MgTe3 (Im-3m, cubic) by r²SCAN+rVV10 -> calculated density 5.75 g/cm3, energy relative to competing phases 128 meV atom⁻¹, cohesive energy of the solid 2.74 eV/atom, DOS at the Fermi level 0.29 per eV per atom
Cu3Be2H (I4/mmm, tetragonal) by DFT (r2SCAN) -> heat of formation 0.1 eV/atom
BiP (Cmc2_1, orthorhombic) by DFT (LDA) -> magnetic moment 0.0 μ_B/atom
tetragonal GeO2 by DFT (r2SCAN) -> hole effective mass in the heaviest direction 1.88 m0, separation ΔE between the top valence band and the next lower band at the hole band edge 0.82 eV, minimum interband spacing to the next-higher band over near-edge electron states 4.07 eV, minimum splitting between the top two valence bands near the VBM 0.72 eV, absolute CBM offset between spin channels 0.00 eV, magnitude of the exchange splitting of the valence band edge 0.00 eV
chalcopyrite ZnSiAs2 by DFT (r2SCAN) -> magnetic moment 0.0 μ_B/atom
Ba3SrNb2O9 (P6_3/m, hexagonal), gap: G0W0 by the Bethe-Salpeter equation (on r²SCAN's bands) -> BSE binding energy of the lowest singlet exciton 1.357 eV, energy of the first bright exciton relative to the lowest singlet exciton 531 meV, splitting between the lowest singlet and the first non-dark singlet 251 meV, total oscillator strength f_tot of the first bright exciton 0.30 per nm³, lowest bright exciton oscillator strength for optimally polarised light 0.9 per nm³, singlet–triplet exchange splitting of the lowest exciton 113.6 meV
ThNCl (R-3m, rhombohedral) by the Bethe-Salpeter equation (on r²SCAN's bands) -> BSE binding energy of the lowest singlet exciton 0.583 eV, singlet–triplet exchange splitting of the lowest exciton 49.9 meV
KBeF3 (Pnma, orthorhombic) by hybrid DFT (HSE06) -> theoretical band gap 9.3 eV
Th2PON (Amm2, orthorhombic) by hybrid DFT (HSE06) -> cell volume per atom 20 Å³/atom
Cs4Te2Se3S (Pc) by r²SCAN+rVV10 -> heat of formation -1.0 eV/atom
TaRh2B2 (P3_1, trigonal) by DFT (r2SCAN) -> √⟨v_F²⟩ 1.74 10⁵ m/s
Nb3AsTeI5 (Pm, monoclinic) by DFT (LDA) -> heat of formation -0.5 eV/atom